Relaxed structures from a DFT study of C on B's site next to C on N's site in BN (F-43m)

They can include metastable forms, forms that only their symmetry keeps from distorting, and reference structures, such as a clean host or a free molecule. Many lattices were held, and may come from another functional. Learned potentials proposed many of the starting structures, and made any amorphous part.

A supercell with the defect (107 B, 2 C and 107 N atoms, charge +1, net moment 1 μB), relaxed in HSE06:
216
Lattice="0 10.8294 0 -10.8294 0 0 0 0 10.8294" pbc="T T T"
B -7.221 0 -0.001
B -3.61 0.001 -0.001
B 0 0 -0.001
B -1.805 1.804 0.002
B -3.609 3.61 -0.001
B 0 3.608 0.001
B -7.22 7.222 -0.001
B -9.025 9.025 -0.001
B -5.415 9.027 0
N -9.927 0.903 0.903
N -6.317 0.903 0.902
N -2.708 0.905 0.905
N -8.122 2.708 0.903
N -4.512 2.71 0.904
N -0.904 2.709 0.905
N -9.928 4.512 0.904
N -6.317 4.513 0.903
N -2.707 4.512 0.902
N -8.123 6.317 0.902
N -4.511 6.318 0.901
N -0.898 6.317 0.897
N -9.927 8.123 0.901
N -6.317 8.122 0.902
N -2.705 8.123 0.899
N -8.122 9.928 0.902
N -4.512 9.928 0.901
N -0.903 9.928 0.901
B -9.025 0 1.803
B -1.805 0.002 1.804
B -7.224 1.8 1.801
B -3.612 1.806 1.808
B -0.002 1.805 1.805
B -9.03 3.607 1.802
B -5.426 3.601 1.793
B -1.806 3.612 1.807
B -7.231 5.41 1.794
B -3.604 5.42 1.796
B 0 5.418 1.804
B -9.026 7.222 1.804
B -5.41 7.223 1.8
B -1.795 7.223 1.793
B -10.827 9.028 1.801
B -7.219 9.025 1.805
B -3.608 9.026 1.8
B -5.415 10.828 1.805
N -8.122 0.903 2.707
N -4.513 0.903 2.708
N -0.904 0.906 2.709
N -9.929 2.709 2.709
N -6.318 2.709 2.707
N -2.71 2.718 2.718
N -8.122 4.513 2.708
N -4.509 4.519 2.711
N -0.909 4.513 2.716
N -9.927 6.318 2.707
N -6.315 6.319 2.71
N -2.689 6.32 2.69
N -8.123 8.122 2.707
N -4.508 8.121 2.703
N -0.899 8.124 2.704
N -9.927 9.929 2.707
N -6.316 9.925 2.708
N -2.707 9.928 2.707
B 0.001 0.002 3.608
B -9.027 1.803 3.607
B -5.417 1.799 3.608
B -1.806 1.805 3.613
B -7.233 3.6 3.599
B -3.624 3.608 3.613
B -0.001 3.611 3.612
B -9.028 5.416 3.61
B -5.466 5.379 3.562
B -1.8 5.433 3.605
B -10.825 7.225 3.605
B -7.227 7.223 3.614
B -3.591 7.213 3.579
B -9.025 9.027 3.609
B -5.413 9.018 3.611
B -1.799 9.03 3.602
B -7.22 10.828 3.609
B -3.61 10.827 3.61
N -9.928 0.905 4.513
N -6.316 0.903 4.512
N -2.708 0.903 4.513
N -8.121 2.709 4.513
N -4.513 2.709 4.512
N -0.908 2.713 4.515
N -9.928 4.512 4.513
N -6.316 4.518 4.515
N -8.124 6.317 4.514
N -0.901 6.318 4.511
N -9.928 8.123 4.512
N -6.322 8.12 4.516
N -2.696 8.127 4.514
N -8.124 9.928 4.512
N -4.512 9.923 4.513
N -0.901 9.929 4.513
N -2.724 4.532 4.552
C -4.442 6.311 4.58
B -9.025 0.001 5.414
B -1.804 -0.001 5.414
B -7.217 1.805 5.413
B -3.608 1.799 5.417
B 0 1.804 5.418
B -9.026 3.609 5.416
B -5.412 3.607 5.401
B -1.796 3.602 5.434
B -10.825 5.414 5.416
B -7.231 5.418 5.42
C -3.601 5.405 5.423
B -9.028 7.222 5.416
B -5.449 7.211 5.432
B -1.8 7.222 5.397
B -7.225 9.026 5.416
B -3.611 9.023 5.412
B -0.001 9.025 5.412
B -5.415 10.827 5.414
N -8.119 0.905 6.317
N -4.511 0.902 6.317
N -0.902 0.902 6.318
N -9.926 2.706 6.318
N -6.307 2.717 6.315
N -2.703 2.704 6.321
N -8.124 4.512 6.318
N -4.472 4.532 6.299
N -0.899 4.508 6.322
N -9.928 6.316 6.318
N -6.335 6.319 6.334
N -2.722 6.281 6.302
N -8.126 8.123 6.319
N -4.51 8.125 6.325
N -0.909 8.114 6.317
N -9.929 9.926 6.317
N -6.318 9.927 6.317
N -2.707 9.926 6.317
B -7.221 0.001 7.22
B -9.023 1.804 7.22
B -5.412 1.805 7.218
B -1.8 1.798 7.225
B -10.824 3.604 7.225
B -7.218 3.612 7.218
B -3.591 3.602 7.228
B -9.026 5.414 7.223
B -5.42 5.433 7.224
B -1.795 5.394 7.229
B -7.232 7.222 7.229
B -3.627 7.222 7.223
B 0 7.217 7.219
B -9.027 9.025 7.22
B -5.423 9.029 7.224
B -1.807 9.023 7.217
B -3.61 10.828 7.22
B 0 10.828 7.22
N -9.926 0.902 8.122
N -6.315 0.905 8.12
N -2.707 0.901 8.123
N -8.119 2.709 8.121
N -4.509 2.713 8.116
N -0.9 2.705 8.124
N -9.926 4.511 8.123
N -6.309 4.513 8.115
N -2.703 4.508 8.126
N -8.127 6.317 8.127
N -4.513 6.318 8.122
N -0.908 6.314 8.117
N -9.93 8.121 8.121
N -6.32 8.124 8.124
N -2.708 8.113 8.114
N -8.123 9.928 8.122
N -4.512 9.928 8.122
N -0.904 9.925 8.121
B -9.025 0 9.024
B -5.417 0.002 9.025
B -10.828 1.802 9.026
B -7.22 1.805 9.023
B -3.607 1.804 9.025
B -9.024 3.608 9.024
B -5.412 3.611 9.024
B -1.8 3.604 9.031
B -7.22 5.417 9.024
B -3.608 5.414 9.029
B 0.001 5.411 9.025
B -9.027 7.22 9.026
B -5.419 7.224 9.028
B -1.805 7.217 9.024
B -7.223 9.027 9.026
B -3.613 9.024 9.023
B -0.001 9.024 9.023
B -1.805 10.828 9.025
N -8.121 0.903 9.927
N -4.512 0.905 9.926
N -0.903 0.902 9.928
N -9.926 2.707 9.928
N -6.316 2.709 9.925
N -2.707 2.707 9.928
N -8.12 4.512 9.926
N -4.511 4.513 9.926
N -0.902 4.511 9.928
N -9.928 6.317 9.925
N -6.317 6.317 9.927
N -2.707 6.316 9.926
N -8.123 8.123 9.927
N -4.512 8.122 9.926
N -0.903 8.121 9.924
N -9.927 9.927 9.926
N -6.317 9.929 9.927
N -2.708 9.926 9.925
B -9.026 1.803 10.828
B -5.417 1.803 10.827
B -7.223 3.607 10.825
B -9.027 5.413 10.827
B -5.414 5.417 10.827
B -1.802 5.415 10.828
B -10.828 7.22 10.826
B -3.608 7.222 10.827
B -1.804 9.026 10.826
